First-principles data

a-SiCN:H (39 at.% H, Si36N22C28H54), reaction Si-H + HBr → Si-Br + H2 of one molecule with one Si-H bond, scissile bond 1.49 Å, one site picked for low product energy, Si reaction center bound to 1 H and 3 N, departing H bound to 1 Si / transition-state theory on r²SCAN+rVV10 (remark: not checked against measurements; the glass is a bond-switching model; other bonds change too; no tunnelling or back reaction) / log10(A/s⁻¹) at 900 °C (ZPE term included in A): 13.5
methylated silica glass (SiCOH) with three Si atoms for every two methyl groups (simulation cell Si27C18O45H54), reaction Si-CH3 + HCl → Si-Cl + CH4 of one molecule with one Si-CH3 bond, scission of one 1.83 Å bond chosen for its low-lying transition state, with 3 O and 1 C around the attacked silicon and 3 H and 1 Si around the leaving carbon, whose other bonds lie 111°, 111° and 111° from it / transition-state theory on r²SCAN+rVV10 (remark: not checked against measurements; the glass is a bond-switching model; no tunnelling or back reaction) / log10(A/s⁻¹) at 900 °C (ZPE term included in A): 11.8